At the transition-state theory with Eckart tunneling on r2SCAN-D4//ωB97X-D3(BJ) level, the protolytic elimination of HCl from Sn(OH)Cl3 + H2O to form Sn(OH)2Cl2 in the gas phase (remark: the same calculation in ωB97M-V missed its lab check on rates) shows a log₁₀ of the rate coefficient in cm³ molecule⁻¹ s⁻¹ at 100 °C in the high-pressure limit of -19.1, a log₁₀ of the rate coefficient in cm³ molecule⁻¹ s⁻¹ at 200 °C in the high-pressure limit of -18.0, a log₁₀ of the rate coefficient in cm³ molecule⁻¹ s⁻¹ at 300 °C in the high-pressure limit of -17.2 and a log₁₀ of the rate coefficient in cm³ molecule⁻¹ s⁻¹ at 400 °C in the high-pressure limit of -16.7.